C10H11NO3S in No. 2 by r2SCAN+rVV10 shifted to the HSE06 gap → refractive index at 589 nm (at 38° from b) 1.58, refractive index at 589 nm (at 43° from c) 1.87, refractive index at 589 nm (at 25° from a) 1.91
ZrS2 in No. 12 by r2SCAN shifted to the HSE06 gap → refractive index at 589 nm (at 12° from c) 3.51, refractive index at 589 nm (at 13° from a) 3.74, refractive index at 589 nm (along b) 3.91; vs observed: ZrS2 (P-3m1): refractive index 3.14 (in the basal plane)
KAtF2 in No. 166 by r2SCAN shifted to the HSE06 gap → refractive index at 589 nm (across c) 1.62, refractive index at 589 nm (along c) 1.80
C8H17ClF2N3O2P in No. 2 by r2SCAN+rVV10 shifted to the HSE06 gap → refractive index at 589 nm (at 28° from a) 1.55, refractive index at 589 nm (at 34° from c) 1.59, refractive index at 589 nm (at 50° from b) 1.61
SrGaOsO5 in No. 15 by r2SCAN shifted to the HSE06 gap → refractive index at 589 nm (perpendicular to the bc plane) 2.25, refractive index at 589 nm (along b) 2.29, refractive index at 589 nm (along c) 3.20
RbSrSbCl6 in No. 149 by r2SCAN+rVV10 shifted to the HSE06 gap → refractive index at 589 nm (across c) 1.86, refractive index at 589 nm (along c) 1.83
C11H8Cl2N2OS in No. 2 by r2SCAN+rVV10 shifted to the HSE06 gap → refractive index at 589 nm (at 22° from a) 1.75, refractive index at 589 nm (at 15° from c) 1.83, refractive index at 589 nm (at 23° from b) 2.04
PrSiP3 in Pna21 by r2SCAN shifted to the HSE06 gap → refractive index at 589 nm (along a) 3.78, refractive index at 589 nm (along b) 3.88, refractive index at 589 nm (along c) 3.98
SrPb5S6 in No. 12 by r2SCAN shifted to the HSE06 gap + spin-orbit coupling → refractive index at 589 nm (at 42° from c) 4.22, refractive index at 589 nm (at 23° from a) 4.28, refractive index at 589 nm (along b) 4.35
IF3 in No. 62 by r2SCAN+rVV10 shifted to the HSE06 gap → refractive index at 589 nm (along a) 1.65, refractive index at 589 nm (along b) 1.98, refractive index at 589 nm (along c) 1.79
C12H10N2O5 in P-1 by r2SCAN+rVV10 shifted to the HSE06 gap → refractive index at 589 nm (at 25° from b) 1.58, refractive index at 589 nm (at 23° from a) 1.94, refractive index at 589 nm (at 34° from c) 2.25
Cs2Fe2O(PO4)2 in No. 2 by r2SCAN+U shifted to the HSE06 gap → refractive index at 589 nm (at 17° from a) 1.67, refractive index at 589 nm (at 34° from c) 1.68, refractive index at 589 nm (at 27° from b) 1.76
KFe4HC13O13 in No. 9 by r2SCAN+rVV10 shifted to the HSE06 gap → refractive index at 589 nm (along c) 2.05, refractive index at 589 nm (along b) 2.11, refractive index at 589 nm (along a) 2.27
BaSiH6 in No. 166 by r2SCAN shifted to the HSE06 gap → refractive index at 589 nm (across c) 2.01, refractive index at 589 nm (along c) 2.11
RbTl2Np3O12 in No. 166 by r2SCAN shifted to the HSE06 gap → refractive index at 589 nm (across c) 2.39, refractive index at 589 nm (along c) 2.21
MgIn2SnBr6 in R3 by r2SCAN+rVV10 shifted to the HSE06 gap → refractive index at 589 nm (across c) 2.35, refractive index at 589 nm (along c) 2.28
KIrTeO6 in No. 74 by r2SCAN shifted to the HSE06 gap → refractive index at 589 nm (along a) 4.47, refractive index at 589 nm (along b) 2.28, refractive index at 589 nm (along c) 2.51
K2SnAs2S6 in No. 147 by r2SCAN+rVV10 shifted to the HSE06 gap → refractive index at 589 nm (across c) 2.91, refractive index at 589 nm (along c) 2.35
KCeON in No. 160 by r2SCAN shifted to the HSE06 gap → refractive index at 589 nm (across c) 2.51, refractive index at 589 nm (along c) 2.08
Rb3P2Cl9 in No. 164 by r2SCAN+rVV10 shifted to the HSE06 gap → refractive index at 589 nm (across c) 2.29, refractive index at 589 nm (along c) 2.27
C16H15CdClN2O2S in No. 2 by r2SCAN+rVV10 shifted to the HSE06 gap → refractive index at 589 nm (at 43° from b) 1.64, refractive index at 589 nm (at 21° from c) 1.94, refractive index at 589 nm (at 43° from a) 2.43
Ca2PuO5 in No. 15 by r2SCAN shifted to the HSE06 gap → refractive index at 589 nm (along c) 1.94, refractive index at 589 nm (perpendicular to the bc plane) 2.06, refractive index at 589 nm (along b) 2.07
TlCdClF2 in P4mm by r2SCAN+rVV10 shifted to the HSE06 gap → refractive index at 589 nm (across c) 1.90, refractive index at 589 nm (along c) 1.88
Fr2MnTiS4 in No. 70 by r2SCAN+rVV10 shifted to the HSE06 gap → refractive index at 589 nm (along a) 2.30, refractive index at 589 nm (along b) 2.08, refractive index at 589 nm (along c) 2.06